First-principles data

* bare TiN(100), one impact of a neutral 25 eV Ar atom, incident along the normal, on a line that passes 0.63 Å from N at the top and 1.49 Å from Ti 0.2 Å below the top, slab at 0 K: r2SCAN molecular dynamics (remark: one trajectory, not a mean) Ar projectile depth at deepest penetration (from the topmost host atom, positive downward) -0.54 Å, projectile–N d_min over the whole run 1.72 Å, projectile–Ti d_min over the whole run 1.80 Å, energy of the most energetic Ti recoil in the target 4.12 eV, energy of the most energetic N recoil in the target 4.99 eV